Computed values

| Crystal | Space group | Case | Method | Remark | Result | measured |
|---|---|---|---|---|---|---|
| Ti2MoPt | Fm-3m | - | DFT-PBEsol | - | average v_F 3.420 10⁵ m/s | - |
| PtTe2 | P-3m1 | pressurized to 4.5 GPa | DFT (LDA) | doubtful | average v_F 6.171 10⁵ m/s | - |
| SnZnS2 | P4mm | - | rev-vdW-DF2 | - | average v_F 4.180 10⁵ m/s | - |
| RbLiAu2 | P4/mmm | pressurized to 8 GPa | PBE+D3(BJ) | doubtful | average v_F 5.432 10⁵ m/s | - |
| CoNiGeSi | Pmm2 | (100) biaxial strain, ε = -1% | DFT (r2SCAN) | - | average v_F 3.212 10⁵ m/s; strain energy per atom 1.353 meV/atom; avg. in-plane stress (+ = tension) -1.592 GPa | - |
| Ag | - | - | DFT (r2SCAN) | - | average v_F 14.68 10⁵ m/s; G_Hill 29.77 GPa; E_Hill 81.58 GPa; C11 125.6 GPa; C12 94.06 GPa; C44 45.53 GPa | shear modulus 30.3 GPa (fcc), Young's modulus 79 GPa (fcc), C11 122 GPa (cubic, single crystal, 298 K, adiabatic), C12 93.67 GPa (single crystal, 293 K, adiabatic), C44 46 GPa (single crystal, 300 K) |
| MoW3 | Fm-3m | in the Nb3Mo lattice | DFT (r2SCAN) | doubtful | average v_F 5.083 10⁵ m/s | - |
| L11 NiCu | - | - | LAK | - | average v_F 3.594 10⁵ m/s | - |
| trigonal BaSi2 | P-3m1 | +3% shear strain between [11-20] and [0001] | WC | doubtful | average v_F 5.718 10⁵ m/s | - |
| alpha′-Ag3In | Pm-3m | - | WC | doubtful | average v_F 12.28 10⁵ m/s | - |
| AgAu2 | Immm | (001) biaxial strain, ε = -4.5% | revPBE | doubtful | average v_F 11.85 10⁵ m/s | - |
| WMoN2 | P3m1 | +3% biaxial strain in the (10-10) plane, other dimensions held | DFT (LDA) | doubtful: the k-mesh, or the interpolation on it, may be too coarse | average v_F 3.473 10⁵ m/s | - |